Q: What does rev-vdW-DF2 give for the Si-terminated IrSi(011) slab with one S atom substituted for Si in its uppermost atomic plane (b < a < c setting) (remark: this method missed its lab check on pure metals; reference state: a whole plane shifted sideways, so it may depend on the slab's size)?
A: The energy change on moving the impurity to this site from an equivalent site 4.5 Å below the surface is -1.53 eV.

Task: estimate the DFT-PBEsol result for SrTiO₃ with the perovskite structure ((110)-oriented film under -0.5% epitaxial strain, P1 symmetry, pseudocubic axes a ≤ b, monodomain at 0 K and fixed strain) (remark: the same calculation in r2SCAN+rVV10 missed its lab check; functionals disagree on whether it's polar; seems to include a switch that may be irreversible; the cell is polar, so this may be a frozen ferroelectric's response; its symmetry isn't settled; omits the quantum motion that keeps real SrTiO3 non-polar).
Answer: ΔD/(ε0 ΔE) normal to the film between E = ±1 MV/cm 314, change in out-of-plane polarization from 0 to 1 MV/cm, for the stiffer sign of the field 25.50 μC/cm² and out-of-plane energy storage density at 1 MV/cm (stiffer polarity) 5.84 J/cm³

Q: What does ωB97M(2)//PBE0-D3(BJ) give for the gas-phase reaction Sn(NMe2)(OH)3 → Sn(OH)3 + NMe2 (remark: not checked against measurements)?
A: The ΔH_diss(298 K) of the bond is 256.4 kJ/mol.

Task: estimate the harmonic transition-state theory on rev-vdW-DF2 result for CCCCC* dissociation to CCC* + C2* on Si-terminated TiSi₂ (C54) (111) (remark: this method missed its lab check on barriers; the surface itself rearranges; a much lower path may exist).
Answer: log10 of the forward rate constant in s⁻¹ at 200 °C -0.3, log10 of the forward rate constant in s⁻¹ at 300 °C 2.2, log10 of the forward rate constant in s⁻¹ at 400 °C 4.0 and log10(k_rev/s⁻¹) at 300 °C, per site at unit coverages 4.7

Task: estimate the LAK on r²SCAN geometries result for a Zn atom (neighbours O at 1.94, 1.95, 2.00 and 2.08 Å; nearest metal Ga at 2.84 Å; 4.69 Å from the defect) at an O vacancy (charge +1; the missing O was bonded to 1 Ga and 3 Zn; nearest metals Ga at 1.7 Å, Zn at 1.9 Å, Zn at 2.5 Å, Zn at 2.7 Å and Ga at 3.2 Å) in amorphous Ga-Zn oxide (Ga:Zn = 1:5) (remark: a learned potential made the glass; this form is never the stable one in HSE06).
Answer: local s spin magnetization inside the PAW sphere 0.002 electrons, p-orbital spin population in the atom's PAW sphere 0.001 electrons and d spin density integrated over the atom's PAW sphere 0.002 electrons

Task: estimate the ωB97X-D3(BJ) result for gaseous Si(nBu)F3⁻ (doublet, anion of: butyltrifluorosilane) (remark: the ion is at best metastable).
Answer: widest F–Si–F angle 164 deg

Task: estimate the DFT-r2SCAN result for H_i near the a-Al₂O₃/a-SiO₂ interface (depth of 4.9 Å in amorphous Al₂O₃ from interface 2, 1 O neighbor(s) in charge state +1, 2 Al neighbor(s) in charge state -1) (remark: one site in one model; one charge is only metastable; the H stays a proton, with its electrons on the stack's own atoms; the same calculation in HSE06 missed its lab check).
Answer: E(+1/0) − EV, with EV of amorphous Al₂O₃ 4.39 eV

Q: What does r²SCAN+rVV10 give for single Bi atom on suspended single-layer GaS with one V_S in the top face (remark: not checked against measurements; may not be converged)?
A: The crossing barrier from the upper face to the lower face, with the landed adatom as initial state is 4.53 eV and the through-sheet diffusion barrier from below, starting at the landing site is 2.20 eV.